Simulation summary

At the DFT (r2SCAN) level, CsKH$_{2}$I$_{4}$ (space group I422) (P = 0.5 GPa) (remark: without LO-TO splitting) shows a highest optical phonon frequency at Γ of 780 1/cm.
According to DFT (r2SCAN), CsPbBiF6 (space group P312) (remark: without LO-TO splitting) has a highest optical phonon frequency at Γ of 416 1/cm.
At the WC level, Al4PAs3 (space group I-42m) shows a m$_{e}$* of 0.30 m_e.
At the SevenNet-0 (machine-learned potential) level, CoIn$_{2}$ (space group I4/mcm) shows a VRH shear modulus G of 18.76 GPa, a Young's modulus E in the Hill approximation of 50.92 GPa, a C$_{11}$ of 97.26 GPa, a C$_{12}$ of 52.31 GPa, a C$_{13}$ of 44.20 GPa and a C$_{33}$ of 69.27 GPa.
According to hybrid DFT (HSE06), Y$_{3}$PtNi$_{2}$ (space group P4/mmm) has a lowest zone-centre optic mode frequency (negative when imaginary) of 52.36 1/cm.
According to rVV10, In$_{3}$GaSe$_{2}$S$_{2}$ (space group Cm) (P = 3 GPa) (remark: without LO-TO splitting) has a highest optical phonon frequency at Γ of 278 1/cm.
At the DFT-LDA level, PbSe (space group R$\bar{3}$m) (remark: doubtful: it relaxed to a cell whose proportions differ from the given one's by over 8%; without LO-TO splitting) shows a highest optical phonon frequency at Γ of 183 1/cm.
At the DFT (PBEsol) level, CaCu$_{2}$SiAs (space group I4mm) shows an electrical resistivity at 300 K of 12.3 uOhm cm.
According to DFT (r2SCAN), Ge7C (space group Cm) has a C-site bond length averaged over the 4 nearest neighbours of 2.118 angstrom.
At the DFT-LDA level, ordered ZrIn$_{0.5}$Al$_{0.5}$ (space group P4/mmm) shows a density of states within about 0.2 eV of the Fermi energy of 0.710 states/eV per atom and a Fermi-surface average of v$_{F}$ of 3.947 10⁵ m/s.
At the r²SCAN+D4 level, CsRb$_{3}$TeHI (space group Imm2) shows an average electronic part of the relative permittivity of 3.188 and a mean long-wavelength refractive index of 1.786.
At the r²SCAN+rVV10 level, WTlOBr4 (space group C2/m) (-0.8% biaxial strain in the (100) plane) shows a density of states within about 0.2 eV of the Fermi energy of 0.857 states/eV per atom, a strain-induced change in total energy of 1.594 meV/atom and a mean in-plane normal stress in the tension-positive convention of -1.268 GPa.
At the DFT-LDA level, gray As (-3% strain along [11$\bar{2}$0], no Poisson relaxation) shows a calculated VBM–CBM gap of 0.00 eV. Experiment gives unstrained As (amorphous) a band gap of 1.18 eV (300 K).
At the PET-OMAD-S+D3(BJ) (machine-learned potential) level, beta-PtO2 (space group Pnnm) (-4.5% uniaxial strain along [001], other dimensions held) (remark: without LO-TO splitting) shows a highest optical phonon frequency at Γ of 743 1/cm. When unstrained PtO2 (α, P-3m1) is measured, the highest zone-centre phonon is 560 cm⁻¹ (Eg, highest of Raman-active modes only, Raman scattering).
At the DFT (PBEsol) level, SnSiO4 (space group Pnc2) (remark: doubtful) shows a hole conductivity effective mass (directional harmonic mean) of 1.866 m_e.
According to PET-OMAD-S (machine-learned potential), La4Sb3As (space group Pm-3m) has an atomic volume of 33.0 Å³/atom.